* InAlP2 (P-4m2) with C on 3.12% of the In sites (3.4×10²⁰ cm⁻³), ordered alloy, periodic array of neutral dopants, at the undoped r2SCAN lattice, site symmetry m, no spin-orbit coupling: LAK on r2SCAN geometries (remark: not checked against measurements; another form is close in energy, and other methods may prefer it) calculated mean position of the second-lowest majority-spin-channel impurity band within the gap with respect to the valence-band top 2.05 eV, calculated E<sub>min</sub> − E<sub>VBM</sub> of the second-lowest majority-spin impurity band in the gap 1.80 eV, calculated upper band edge of the second-lowest majority-spin defect band in the gap, relative to the valence band top 2.23 eV, filling of the second-lowest majority-spin dopant-induced band in the gap 0.0 %, C character of the second-lowest majority-spin impurity band in the band gap 12 %, weight of the second-lowest majority-spin in-gap impurity band on the atoms neighboring C 28 %
* P-3m1 HfS<sub>2</sub> doped with 1.7×10^21 cm^-3 V on Hf sites (11.1% substitution), bulk layered material, ordered neutral dopants, lattice constants fixed at pristine r2SCAN+rVV10 values, SOC neglected: HSE06 on r2SCAN+rVV10 geometries (remark: not checked against measurements) calculated mean position of the second-lowest majority-spin-channel impurity band within the gap with respect to the valence-band top 1.28 eV, calculated E<sub>min</sub> − E<sub>VBM</sub> of the second-lowest majority-spin impurity band in the gap 1.17 eV, calculated upper band edge of the second-lowest majority-spin defect band in the gap, relative to the valence band top 1.34 eV, filling of the second-lowest majority-spin dopant-induced band in the gap 0.0 %, V character of the second-lowest majority-spin impurity band in the band gap 77 %, weight of the second-lowest majority-spin in-gap impurity band on the atoms neighboring V 9 %
* 4H-SiC (P63mc) with Cd on 6.25% of the Si sites (3.0×10²¹ cm⁻³), periodic array of neutral dopants, site beside 4 C (hexagonal), at the undoped r2SCAN lattice, site symmetry 3m, no spin-orbit coupling: LAK on r2SCAN geometries (remark: not checked against measurements; another form is close in energy, and other methods may prefer it; the valence band edge is ill-defined) calculated mean position of the second-lowest majority-spin-channel impurity band within the gap with respect to the valence-band top 0.72 eV, calculated E<sub>min</sub> − E<sub>VBM</sub> of the second-lowest majority-spin impurity band in the gap 0.20 eV, calculated upper band edge of the second-lowest majority-spin defect band in the gap, relative to the valence band top 1.03 eV, filling of the second-lowest majority-spin dopant-induced band in the gap 33 %, Cd character of the second-lowest majority-spin impurity band in the band gap 21 %, weight of the second-lowest majority-spin in-gap impurity band on the atoms neighboring Cd 57 %